Simulation summary

| Crystal | Space group | Case | Method | Remark | Result |
|---|---|---|---|---|---|
| CsPbI2Cl | Pmn21 | - | DFT-r2SCAN | doubtful | harmonic mean of the directional hole effective masses 1.333 m_e |
| trigonal Ti5Co7 | P-3m1, trigonal | (10-10) facet, 12.4 Å film | DFT-r2SCAN | doubtful | workfunction 4.1 eV |
| hexagonal SrTiSn3 | P6_3/mmc, hexagonal | (11-20) facet, 3.5 Å film | r²SCAN+SOC | - | DOS within ~0.2 eV of E_F 1.150 states/eV per atom |
| Cs3Cl2Br | P-3m1 | - | DFT-HSE06 | - | calculated minimum direct band gap 5.652 eV |
| tetragonal Ni3Cu | P4/mmm, tetragonal | (110) facet, 3.5 Å film | vdW-DF-cx | doubtful: it includes the strain energy of another functional's geometry | E_surf 2.8 J m-2 |
| hexagonal Ta2WVS8 | P-6m2, hexagonal | - | DFT-r2SCAN | - | spin polarization ratio near the Fermi energy -15.59 %; maximum atom-resolved spin moment 1.004 μB |
| orthorhombic ZnCd2Te3 | Cmc2_1, orthorhombic | - | DFT-HSE06 | - | atomic volume 33 Å³ per atom |
| rhombohedral Ga7P2As3Sb2 | R3m, rhombohedral | - | SevenNet-0 (machine-learned potential) | - | polycrystalline shear modulus in the Voigt-Reuss-Hill approximation 22.12 GPa; E_VRH 58.30 GPa; elastic tensor component C11 84.42 GPa; elastic tensor component C12 37.37 GPa; elastic tensor component C13 34.38 GPa; elastic tensor component C33 99.37 GPa |
| tetragonal PdAu4 | I4/m, tetragonal | - | DFT-PBEsol | - | DOS within ~0.4 eV of E_F 0.329 states/eV per atom |
| monoclinic Cd5ZnS3Te3 | Cm, monoclinic | indium-for-cadmium substitution (site 2 of 5), 1 in 15 | DFT-PBEsol | doubtful | substitution energy E_sub 0.8 eV |
| CaYAgS3 | P21/m | (010) surface, 7.8 Å film | DFT-r2SCAN | - | electron affinity χ 3.2 eV |
| tetragonal RuPt | P4/nmm, tetragonal | neutral platinum vacancy, 36-atom cell | r²SCAN+SOC | - | DOS within ~0.4 eV of E_F 0.945 states/eV per atom |
| orthorhombic Ag14GaGe | Amm2, orthorhombic | neutral gallium self-interstitial, 32-atom cell | DFT-HSE06 | - | DOS within ~0.4 eV of E_F 0.217 states/eV per atom |
| orthorhombic Cr5Fe3 | Cmmm, orthorhombic | (010) facet, 7.9 Å film | EV93 | doubtful: the cells may be in different spin or electronic states, so their differences needn't come from the stated change | DOS within ~0.2 eV of E_F 1.064 states/eV per atom; spin polarization ratio near the Fermi energy -3.36 %; maximum atom-resolved spin moment 2.608 μB |
| Zr3FeCu | C2/m | - | DFT-PBEsol | - | atomic volume 18 Å³ per atom |
| La5Sn3Cl | P63/mcm | - | r²SCAN+SOC | - | DOS within ~0.4 eV of E_F 0.745 states/eV per atom |
| tetragonal Mg9GaSn2 | P4/mmm, tetragonal | aluminum-for-tin substitution, 1 in 8 | DFT-r2SCAN | - | substitution energy E_sub 0.7 eV |
| orthorhombic Cd2HgTe3 | Pmn2_1, orthorhombic | (100) facet, 4.6 Å film | r²SCAN+rVV10 | - | E_surf 0.3 J m-2 |
| orthorhombic ordered Hf0.5Ti1.5CrSi2 | Amm2, orthorhombic | - | DFT-r2SCAN | - | DOS within ~0.4 eV of E_F 0.507 states/eV per atom; highest Gamma-point phonon wavenumber of the calculated cell 502.5 1/cm |
| Mg2CuInS4 | I-42m | (100) surface, 11.2 Å film | r²SCAN+D4 | - | IP 5.1 eV |
| orthorhombic NbW6Mo | Cmmm, orthorhombic | - | r²SCAN+rVV10 | - | DOS within ~0.4 eV of E_F 0.389 states/eV per atom |
| CaBi2F8 | - | (100) slab, about 8 Å thick (on the ordered crystal's own axes), with Cl for the outermost F | DFT-r2SCAN | - | IP 5.6 eV |
| orthorhombic ScTiN | Pnma, orthorhombic | (100) facet, 5.3 Å film | DFT-PBEsol | doubtful: the cells may differ in a second way, such as a distortion that only some of them made, so their differences needn't come from the stated change | E_surf 1.8 J m-2 |
| NbCrTe5 | P21/m | - | PET-OMat-S (machine-learned potential) | - | K_0 20 GPa |